First-principles data

* Sr2CaTi2O7 [I4mm]: r²SCAN (remark: doubtful: it includes the strain energy of another functional's geometry) E_f -3.43 eV per atom
* MgLaLuO4 [I4mm]: vdW-DF-C09 (remark: doubtful: it includes the strain energy of another functional's geometry) E_f -3.46 eV per atom
* ordered Mg₀.₅Zn₀.₅Se [R-3m]: LDA E_f -0.82 eV per atom
* Ni2Fe3 [Immm]: MACE-MPA-0 (machine-learned potential) E_f 0.01 eV per atom
* InBi₃Te₃ [R3m]: PBE+D3(BJ) E_f -0.09 eV per atom
* ordered W₀.₂₅Mo₀.₇₅N [C2/m]: optB88-vdW (remark: doubtful: it includes the strain energy of another functional's geometry) E_f -0.59 eV per atom
* Cd3Mg3S5Se [P3m1]: r²SCAN (remark: doubtful: it includes the strain energy of another functional's geometry) E_f -1.19 eV per atom
* Mn₅Co₃Pt₂ [P4/mmm]: GGA-PBE E_f -0.11 eV per atom
* Hf₃V₃Al₆C₁₀ [P-3m1]: GGA-PBEsol E_f -0.37 eV per atom
* PdNi [P-6m2]: PET-OMat-S (machine-learned potential) E_f 0.08 eV per atom
* GeSi2C3 [P3m1]: GGA-PBE (remark: doubtful: it includes the strain energy of another functional's geometry) E_f 0.56 eV per atom
* ordered Hf₀.₅Ti₀.₅ [Pm-3m]: PET-OMAD-S (machine-learned potential) E_f 0.13 eV per atom
* Sr₂RuSnO₆ [P4/mbm]: GGA-PBE (remark: doubtful) E_f -2.12 eV per atom
* Mg₂AsCl [R3m]: MACE-MPA-0 (machine-learned potential) (remark: doubtful: it relaxed to a cell whose proportions differ from the given one's by over 8%) E_f -0.88 eV per atom
* HfMoS₃Te [P3m1]: PBE+D3(BJ) E_f -0.93 eV per atom
* HgB2CGe [Pmn21]: GGA-PBEsol E_f 0.52 eV per atom
* Pb₂SnTiO₆ [R3m]: GGA-PBEsol E_f -1.95 eV per atom
* Au₆STeCl₂ [C2]: GGA-PBE E_f 0.09 eV per atom
* sodium scandium tetrafluoride (NaScF₄) [R-3m]: GGA-PBE E_f -3.52 eV per atom
* InGaAlP₃ [P3m1]: PET-OMat-S (machine-learned potential) E_f -0.40 eV per atom
* rock-salt GeSe [Fm-3m]: WC E_f -0.25 eV per atom; vs expt.: GeSe (Pnma): formation enthalpy -50.3 kJ/mol (298.15 K, fluorine combustion calorimetry)
* PbSn₄Se₅ [I4/mmm]: PET-OMat-S (machine-learned potential) E_f -0.46 eV per atom
* ordered CdS₀.₄Se₀.₄Te₀.₂ [R3m]: RPBE E_f -0.59 eV per atom
* L10 NiFe [P4/mmm], input structure: Cmmm, No. 65: GGA-PBEsol E_f -0.05 eV per atom
* Cu₃Zn₃P₄ [P-43m]: PET-OMat-S (machine-learned potential) E_f 0.03 eV per atom
* RuRhNi₂Al₄ [R-3m]: GGA-PBE E_f -0.75 eV per atom
* In₃V₃N₈ [P-6]: PET-OMAD-S (machine-learned potential) E_f -0.31 eV per atom
* MgMnTe₂ [P-3m1]: WC (remark: not the ground state; doubtful: it includes the strain energy of another functional's geometry) E_f -0.37 eV per atom
* BaPbHf₂O₆ [P4/mmm]: GGA-PBEsol E_f -3.06 eV per atom
* ordered In₀.₇₅Al₀.₂₅Sb [Cm], Cm-type order, 42% pairs of dissimilar atoms: optB88-vdW (remark: doubtful: it includes the strain energy of another functional's geometry) E_f -0.12 eV per atom
* In₅NP₂As₂ [R3m]: r2SCAN+rVV10 (remark: doubtful: it includes the strain energy of another functional's geometry) E_f -0.18 eV per atom
* Mn2NbVO7 [Ima2]: PBE+U E_f -2.41 eV per atom